Simulation summary

a shorted capacitor of polar (Pca21) Hf0.5Zr0.5O2 (111) between Ru(0001) electrodes (6 cation planes thick, ordered alloy, hcp Ru strained to fit the film, abrupt single-domain model, polarization counted from cubic fluorite, with 1/2 H added for each outermost cation at its top interface, polarized away from the top interface, at the interface that the polarization points away from) was studied in r2SCAN+rVV10 (remark: not checked against measurements), where its Δz_max of the film's O beyond its outermost cations equals 1.09 Å.
the gas-phase reaction SnCl3 → SnCl2 + Cl was studied in r2SCAN-D4//PBE0-D3(BJ), where its DH_298 (bond dissociation enthalpy) equals 199.4 kJ mol⁻¹.
Ti at the Σ9 (221)[1-10] symmetric tilt grain boundary in fcc Cu (substituting for Cu, 1.3 solute atoms per nm²) was studied in LAK + Landauer transport (remark: the same calculation in r2SCAN missed its lab check on pure metals' clean boundaries; may not be converged), where its solute-induced increase in specific grain boundary resistance equals 0.149 fΩ m², its area-normalized resistance equals 0.403 fΩ m², its ⟨R⟩, average electron reflection probability equals 31.5 % and its Landauer G/A equals 0.7798 ×10¹⁵ S/m².
Within CCSD(T)//ωB97X-D3(BJ), gaseous SiHF (name: fluorosilylene) (remark: not checked against measurements) is found to have an EA_v of 0.59 eV and an anion vertical electron detachment energy (VEDE) of 0.76 eV.
Within transition-state theory on HSE06-D3(BJ)//r2SCAN+rVV10, MoCl5 adsorbed on a full inhibitor layer of ethanethiol (bound by EtSH + OH* → C2H5S* + H2O; 4.5 per nm²) on amorphous Al₂O₃ film surface with an areal OH density of 7.2/nm² (1.11 nm² cell, gas at 10 Pa) (remark: not checked against measurements; one patch of a glass that a learned potential made; the slab has a lower form; with estimated vibrations) is found to have a log10 θeq of the intact molecule at 400 °C, neglecting reactions of -6.3.
The reaction RuO4 → RuO3* + O* at a full inhibitor layer of pyridine (bound by pyridine → pyridine*; 2.5 per nm²) on bare Ru(0001) (1.57 nm² cell) was studied in r2SCAN+rVV10 (remark: an unconfirmed saddle; other bonds change too), where its Bader charge on the reacting O atom in the transition state equals -0.92 e.
Within rev-vdW-DF2 on r2SCAN+rVV10 geometries, the reaction Si-H + HF → Si-F + H2 of one molecule with one Si-H bond in a-Si:H (10% H, H₁₂Si₁₀₈ cell) (at one 1.49 Å bond picked for a low transition state, with the attacked Si bonded to H at 1.49, H at 1.49, Si at 2.30 and Si at 2.30 Å, and the leaving H to Si at 1.49 Å, the 1st of 2 such) (remark: barely checked against measurements; a learned potential made the glass; other bonds change too; probably about 0.2 eV too low, to judge by coupled cluster on molecules; the highest of 2 saddles) is found to have an ETS − E(lowest state of the molecule beside the bond) of 1.34 eV.
an isolated pair of neutral S and Fe atoms (lowest electronic state found, head-on collision, by centre-of-mass energy) was studied in scalar-relativistic PBE0 (remark: not checked against measurements), where its minimum interatomic separation R_min in a collision at 1 eV equals 1.548 Å, its minimum interatomic separation R_min in a collision at 3 eV equals 1.487 Å, its minimum interatomic separation R_min in a collision at 10 eV equals 1.339 Å, its minimum interatomic separation R_min in a collision at 30 eV equals 1.134 Å, its minimum interatomic separation R_min in a collision at 100 eV equals 0.884 Å and its minimum interatomic separation R_min in a collision at 300 eV equals 0.686 Å.
Within RPBE//rev-vdW-DF2, the reaction Ru(EtCp)2(g) + SiCl4(g) + H2(g) → RuSi(s) + 2 cyclo[C(CHCH3)CHCHCHCH](g) + 4 HCl(g) (remark: this method missed its lab check, putting depositions too far uphill) is found to have an electronic contribution to the reaction energy of 3.61 eV, a reaction free energy ΔG(T = 200 °C, pi = 1 bar for each gas) of 0.88 eV, a reaction free energy ΔG(T = 300 °C, pi = 1 bar for each gas) of 0.37 eV and a reaction free energy ΔG(T = 400 °C, pi = 1 bar for each gas) of -0.13 eV.
A Zn atom (bonded to 5 O at 1.94 to 2.22 Å) in amorphous In-Zn-O with In:Zn = 1:2 (defect-free, quenched sample 1) was studied in r2SCAN with semicore states (remark: such values missed their lab check; a learned potential made the glass), where its ⁶⁷Zn quadrupole coupling constant (C_Q) equals -28.7 MHz.
A Zn atom (bonded to 4 O; 2.70 Å from the defect) at interstitial H (charge -1; as a hydroxyl; nearest metals Zn at 2.7 Å, In at 2.8 Å, Ga at 2.8 Å, In at 3.0 Å and Zn at 3.1 Å) in low-density amorphous structure of InGaZnO₄ at 5.24 grams per cubic centimetre was studied in LAK on r2SCAN geometries (remark: such values missed their lab check; a learned potential made the glass; metals trap two of the electrons, and in HSE06 such forms are almost never as stable as charge +1; includes a lasting rearrangement of the glass), where its ⁶⁷Zn quadrupole coupling constant (C_Q) equals 27.4 MHz.
Within rev-vdW-DF2, the band of the antisymmetric deformation of CH3 bonded to N (the higher in wavenumber of 2 such; 3 modes per cell) at the reacting site after the step O-Hf(C5H5)(NMe2)2* → O-HfH(C5H5)(NMe2)* + MeN=CH2 (earlier: HfCp(NMe2)3 binds at O-H and loses NMe2 as HNMe2) on Q³ α-cristobalite SiO₂(101) surface (4.9 SiOH nm⁻²) (1.6 nm² cell) (remark: not checked against measurements; the product may have lower forms) is found to have an IIR per cell (E ⊥ surface) of 8.1 km/mol.
Within LDA, the 12-formula-unit anatase TiO₂ cell containing 2 La_Ti and 1 oxygen vacancy (V_O) (lowest arrangement found, stress-free, space group P1, the ideal anatase cell's axes a ≤ b, single domain at 0 K and fixed strain) (remark: the same calculation in r2SCAN+rVV10 missed its lab check; the anatase cell is partly reconstructed) is found to have a dielectric constant along a between fields of ±1 MV/cm of 28.1, a P(1 MV/cm) − P(0) along a in the stiffer sense of 2.39 μC/cm2, an energy storage density at 1 MV/cm along the a axis, in the stiffer sense of 1.20 J/cm³, a field-induced polarization along a at 1 MV/cm (softer sense) of 2.41 μC/cm2 and an energy storage density at 1 MV/cm along the a axis, in the softer sense of 1.21 J/cm³.
a vacuum-separated HfO₂ (101) slab containing 8 cation planes and constructed from the non-centrosymmetric orthorhombic structure (space group Pca2_1) (polar axis c, with 2 × (O replaced by 2 F) on each face per 36 Å² cell) was studied in r2SCAN+rVV10 (remark: not checked against measurements; it may have no barrier to the lower form; only metastable), where its bond length averaged over cation layer 7 counting inward from the face toward which the polarization points equals 2.136 Å and its bond length averaged over cation layer 8 counting inward from the face toward which the polarization points equals 2.014 Å.
thermal ALD cycle [RhCl(PF₃)₂]2/purge/SiH₄/purge for Rh growth on Rh(211) (doses: 10 Pa for 2 s then 100 Pa for 10 s, with 5 s purges) was studied in a mean-field microkinetic model on optB88-vdW//rev-vdW-DF2 (worse than guessing on published processes) (remark: this model missed its lab check; every site acts as a step edge in the model; some by-products' volatility is assumed; saturation is unsure, as dense layers rebuild the surface; unlimited, CVD-like growth from an endless supply of gas, with solid Rh2Si favoured), where its net growth per cycle (GPC) of Rh at 200 °C equals 43 atoms/nm².
Within B3LYP-D4/C-PCM, the aqueous species Si(GeH₃)₂(OH)–GeH₃ (before any attack on the bond shown by the dash) is found to have a Si(central)–Ge(leaving) bond length of 2.399 Å.